DFT results

At the r2SCAN level, Ca2NiO4 (I4/mmm) (remark: the magnetic order is undecided) shows a maximum local moment m_max of 0.05 Bohr magnetons, a μ_0M_s of 0.01 T and a min(E_non-FM) − EFM of 1 meV per magnetic atom.
At the r2SCAN level, SrTeO3 (strontium tellurite) (P21/c) shows a magnetization M of 0.00 μB per atom.
According to HSE06, of the electrons alone, at long wavelengths, zircon-type lutetium orthovanadate has a double refraction of 0.168 and a refractive index of 1.958.
According to r²SCANh, Ag2BeGeSe4 (I-4) has a mean atomic volume of 22.9 Å³ per atom.